compound  functional  remark  result
glassy Zn0.69Ga0.26Sn0.05O1.18  DFT (r2SCAN)  a learned potential made the glass  zero-frequency dielectric constant 12.2
glassy Si0.63B0.37OxNy (N/(N+O) = 0.48)  DFT (r2SCAN)  a learned potential made the glass  zero-frequency dielectric constant 5.35
amorphous Si50Al35La15 oxide  r2SCAN+rVV10  a learned potential made the glass  mass per unit volume 3.287 g/cm³; modulus of elasticity in tension 87.1 GPa; average cation coordination 4.58; mean bond length ⟨d⟩ 1.889 Å; formation energy per atom (E_form) -3.18 eV atom⁻¹
glassy Zn0.64In0.3Ga0.06O1.18  r2SCAN with HSE06's shift  a learned potential made the glass  index of refraction (n) for 633 nm light 2.112
amorphous Al60Hf31Ta9 oxide  r2SCAN with HSE06's shift  a learned potential made the glass  calculated Tauc-plot optical bandgap 5.20 eV; index of refraction (n) for 633 nm light 1.876
amorphous Hf68Y32 oxide  r2SCAN+rVV10  a learned potential made the glass  mass per unit volume 8.214 g/cm³; modulus of elasticity in tension 144 GPa; average cation coordination 6.54; mean bond length ⟨d⟩ 2.180 Å; formation energy per atom (E_form) -3.79 eV atom⁻¹
amorphous Si53Mg47 oxynitride with 38% N  r2SCAN with HSE06's shift  a learned potential made the glass  calculated Tauc-plot optical bandgap 4.86 eV; index of refraction (n) for 633 nm light 1.763
amorphous Si56P30B14 oxide  r2SCAN+rVV10  a learned potential made the glass  mass per unit volume 2.307 g/cm³; modulus of elasticity in tension 54.1 GPa; average cation coordination 3.91; mean bond length ⟨d⟩ 1.575 Å; formation energy per atom (E_form) -2.66 eV atom⁻¹
amorphous Si80Al15Ti5 oxynitride with 31% N  hybrid DFT (HSE06)  a learned potential made the glass  calculated bandgap energy with band tails included 3.99 eV
glassy 50.4Nb2O5-17.6Ta2O5-31.9ZrO2 (mol%)  DFT (r2SCAN)  a learned potential made the glass  zero-frequency dielectric constant 19.8
glassy Ti0.47La0.2Al0.18Nb0.15O1.885  DFT (r2SCAN)  a learned potential made the glass  zero-frequency dielectric constant 22.4
amorphous In50Sn29Al21 oxide  DFT (r2SCAN)  a learned potential made the glass  zero-frequency dielectric constant 14.3
glassy C–H (81 at.% C and 19 at.% H, ρ = 2.206 g/cm³)  r2SCAN+rVV10  a learned potential made the glass  modulus of elasticity in tension 224 GPa; average atomic coordination 3.17; mean bond length ⟨d⟩ 1.432 Å; formation energy per atom (E_form) 0.390 eV atom⁻¹; hydrostatic pressure P 7.5 GPa
glassy Al0.55Hf0.28Ti0.17O1.725  DFT (r2SCAN)  a learned potential made the glass  zero-frequency dielectric constant 15.5
glassy Sb24Se34.2Si16Te25.8  hybrid DFT (HSE06)  a learned potential made the glass  calculated energy gap excluding band tails 1.96 eV
glassy Hf0.54Al0.29Y0.17OxNy (N/(N+O) = 0.37)  r2SCAN with HSE06's shift  a learned potential made the glass  calculated Tauc-plot optical bandgap 3.87 eV; index of refraction (n) for 633 nm light 2.215